Computed values

PBEsol on HSE06 geometries run on AlN, V_Al–Si_Al pair, charge +1, spin 3/2, about C1 symmetry, nucleus: Al with 4 N at 1.87 to 1.92 Å, 5.05 Å from the atom with the most spin (remark: the ground state is unsure) finished: ²⁷Al quadrupolar coupling constant = -3.29 MHz, N↑ − N↓ in the atom's Voronoi cell = 0.002 electrons
PBEsol on HSE06 geometries run on alpha-Al2O3 in R-3c, interstitial Co, charge 0, spin 1/2, about C1 symmetry, nucleus: Al with 6 O at 1.89 to 1.95 Å, 2.31 Å from the atom with the most spin (remark: this charge is never the stable one) finished: ²⁷Al quadrupolar coupling constant = -4.36 MHz, N↑ − N↓ in the atom's Voronoi cell = -0.003 electrons